Calculated properties

Calculations on RhRbS2 (R-3m) with rVV10 (remark: doubtful: it includes the strain energy of another functional's geometry) yield a formation energy of -0.86 eV per atom.
Calculations on NiGaSe2 (Amm2) with DFT-r2SCAN yield a ρ of 5.704 g/cm³, a mean distance to the closest neighbouring atom of 2.353 Å, a lattice constant a of 7.780 Å, a lattice parameter b of 7.806 Å and a cell parameter along the c axis of 10.98 Å.
Calculations on AlPd3Ni3Ti5 (Imm2) (at 12 GPa) with DFT-PBEsol yield a V/N of 13.0 Å3/atom.
With DFT-r2SCAN, we obtain for ZrSc2O (P63/mmc) a V/N of 17.5 Å3/atom.
With SevenNet-l3i5 (machine-learned potential), we obtain for ZnTlN3O6 (R3) a bulk modulus B_0 of 28 GPa.
With LDA+U, we obtain for C2ZnN2Te2 (C2/m) (at 0.5 GPa) a V/N of 20.5 Å3/atom.
Calculations on C3H6N8 (P-1) with r2SCAN+D3(BJ) yield a lattice constant a of 6.133 Å, a lattice parameter b of 6.992 Å, a cell parameter along the c axis of 7.868 Å, a ρ of 1.807 g/cm³, a mean distance to the closest neighbouring atom of 1.165 Å and a shortest C–neighbor distance in the first coordination shell of 1.306 Å.
Calculations on VLaO3 (Imma) with vdW-DF-C09 yield a magnetization M of 0.00 μB/atom.